At the DFT (r2SCAN) level, Ni6FeCr in P4/mmm, No. 123 shows a second-order elastic constant C11 of 266 GPa, a second-order elastic constant C12 of 167 GPa, a second-order elastic constant C13 of 153 GPa, a second-order elastic constant C33 of 278 GPa, a second-order elastic constant C44 of 147 GPa and a second-order elastic constant C66 of 149 GPa. According to DFT (r2SCAN), Ba3Cu2O4Cl2 in Pmma has a second-order elastic constant C11 of 109 GPa, a second-order elastic constant C12 of 38.5 GPa, a second-order elastic constant C13 of 31.8 GPa, a second-order elastic constant C22 of 152 GPa, a second-order elastic constant C23 of 31.1 GPa and a second-order elastic constant C33 of 89.9 GPa. At the DFT (r2SCAN) level, Hf2Sc7 in P-31m, No. 162 shows a second-order elastic constant C11 of 109 GPa, a second-order elastic constant C12 of 50.0 GPa, a second-order elastic constant C13 of 28.4 GPa, a second-order elastic constant C33 of 122 GPa, a second-order elastic constant C44 of 14.0 GPa and a second-order elastic constant C15 of 6.0 GPa. At the r2SCAN+rVV10 level, plumboselite (Pb3O5Se) shows a second-order elastic constant C11 of 93.9 GPa, a second-order elastic constant C12 of 32.3 GPa, a second-order elastic constant C13 of 21.3 GPa, a second-order elastic constant C22 of 46.5 GPa, a second-order elastic constant C23 of 19.6 GPa and a second-order elastic constant C33 of 86.3 GPa.